formula; symmetry; theory; result
K3Tm2BiSe6; C2/m; r2SCAN+rVV10; "main component Vzz of the EFG tensor at Bi -7.04 ×10²¹ V/m²; bismuth electric field gradient (EFG) asymmetry parameter 0.00; magnitude of e²qQ/h at the Bi site 71.9 MHz; frequency of the uppermost Bi NQR line 12.0 MHz"
NbRuP; Pnma, #62; DFT (r2SCAN); "optical reflectivity R at 450 nm 56 %; optical reflectivity R at 550 nm 56 %; optical reflectivity R at 633 nm 57 %; optical reflectivity R at 650 nm 57 %"
Y7AsS5; Cmcm, #63; DFT (r2SCAN); D(EF) 0.45 per eV per atom
BaSrCu2Ge2; P-3m1, #164; DFT (r2SCAN); "CIE 1976 lightness 81; a* value -6; b* coordinate in CIELAB colour space 17; C* (CIELAB color) 18"
Y2MgPt4Si3; P-4m2, #115; DFT (r2SCAN); K0 147 GPa
Cu2MgSiSe4; I-42m, #121; DFT (r2SCAN); energy separation between the two highest valence bands 0.00 eV
BaCaAu2In2; P-3m1, #164; DFT (r2SCAN); "unscreened plasma frequency 3.78 eV; root-mean-square Fermi velocity 4.29 ×10⁵ m/s; λ × ρ0 17.4 ×10⁻¹⁶ Ω m²; min. plasma freq. 2.02 eV; largest principal plasma frequency 4.41 eV; resistivity–mean free path product along the best axis 13.7 ×10⁻¹⁶ Ω m²"
NiPtSb; P2_1/m, #11; DFT (r2SCAN); "Ni 3d orbital occupancy per atom 9.0; occupied Ni 3d band centre relative to EF -2.07 eV; Pt 5d orbital occupancy per atom 9.1; occupied Pt 5d band centre relative to EF -3.80 eV; Sb 5s orbital occupancy per atom 1.6; occupied Sb 5s band centre relative to EF -10.82 eV"